tetragonal La2ZnVO6 [P4/mmm] was studied in DFT (PBE), where its near-Fermi-level density of states (DOS, window half-width ≈ 0.2 eV) equals 0.299 states/eV per atom, its spin polarization around the Fermi energy equals 76.37 % and its maximum local spin moment equals 0.842 μ_B.
Within rSCAN, trigonal Re2SeTe3 [P3m1] is found to have a near-Fermi-level density of states (DOS, window half-width ≈ 0.2 eV) of 0.455 states/eV per atom, a spin polarization around the Fermi energy of 65.01 % and a maximum local spin moment of 0.992 μ_B.